Simulation summary

MACE-MPA-0 (machine-learned potential) gives smithsonite (ZnCO₃) (biaxially strained by +0.75% in the (0001) plane) an elastic strain energy of 0.871 meV per atom and an average in-plane stress (tensile positive) of 1.870 GPa.
rigid-ion Morse (force field) gives ScAlO3 (R32) (+1.5% biaxial strain in the (10-10) plane, other dimensions held) an elastic strain energy of 7.281 meV per atom and an average in-plane stress (tensile positive) of 7.412 GPa.
rev-vdW-DF2 predicts that SnPt₂S₃Se₃ (#156) (+1.5% [11-20] uniaxial strain) has an elastic strain energy of 1.827 meV per atom and a uniaxial stress (+ tensile, − compressive) of 1.878 GPa.
DFT (LDA) predicts that rock-salt GaN (-0.8% [111] uniaxial strain) has an elastic strain energy of 0.963 meV per atom and a uniaxial stress (+ tensile, − compressive) of -4.228 GPa.
GFN1-xTB (tight binding) gives Bi₄Se₃Te₃ (#6) ((001) in-plane biaxial strain of +1.5%, no out-of-plane cell relaxation) an elastic strain energy of 4.882 meV per atom and an average in-plane stress (tensile positive) of 1.800 GPa.
DFT (PBE) gives MgCd₂SSe₂ (#44) ((001) in-plane biaxial strain of -3.6%, no out-of-plane cell relaxation) an elastic strain energy of 25.82 meV per atom and an average in-plane stress (tensile positive) of -4.370 GPa.
PET-OMat-S (machine-learned potential) gives LuYOsMg (F-43m) (+1.6% uniaxial strain along [110]) an elastic strain energy of 1.373 meV per atom and a uniaxial stress (+ tensile, − compressive) of 1.301 GPa.
rigid-ion Morse (force field) gives rock-salt MgO (biaxially strained by +2.4% in the (111) plane) an elastic strain energy of 11.09 meV per atom and an average in-plane stress (tensile positive) of 7.469 GPa.
MACE-MPA-0 (machine-learned potential) gives TaNb₃C₂N₂ (#166) (biaxially strained by +0.8% in the (0001) plane) an elastic strain energy of 1.743 meV per atom and an average in-plane stress (tensile positive) of 3.159 GPa.
DFT (PBEsol) gives Sc₅GaN₆ (#123) (biaxially strained by -1% in the (001) plane) an elastic strain energy of 3.191 meV per atom and an average in-plane stress (tensile positive) of -4.610 GPa.
PET-OMAD-S+D3(BJ) (machine-learned potential) gives MgCd₂Zn₃Se₆ (#157) (ε = +2.4% along [1-100], all other strain components zero) an elastic strain energy of 3.451 meV per atom and a uniaxial stress (+ tensile, − compressive) of 1.888 GPa.
DFT (r2SCAN) gives Yb₂SO (#123) ((001) in-plane biaxial strain of +2%, no out-of-plane cell relaxation) an elastic strain energy of 9.683 meV per atom and an average in-plane stress (tensile positive) of 4.138 GPa.
PET-OMAD-S (machine-learned potential) predicts that Pt2Pd2GeSi3 (Pm) (-4.5% biaxial strain in the (001) plane) has an elastic strain energy of 42.72 meV per atom and an average in-plane stress (tensile positive) of -10.06 GPa.
DFT (PBEsol) predicts that ScAlIn2N4 (P2/m) (-1% biaxial strain in the (001) plane) has an elastic strain energy of 3.309 meV per atom and an average in-plane stress (tensile positive) of -4.601 GPa.
PBE+D3(BJ) gives Se (#152) ((0001) in-plane biaxial strain of +4.5%, no out-of-plane cell relaxation) an elastic strain energy of 10.58 meV per atom and an average in-plane stress (tensile positive) of 1.377 GPa.
PET-OMat-S (machine-learned potential) gives Co₃Ni₄Ge₄ (#156) (biaxially strained by -0.5% in the (11-20) plane) an elastic strain energy of 0.448 meV per atom and an average in-plane stress (tensile positive) of -1.160 GPa.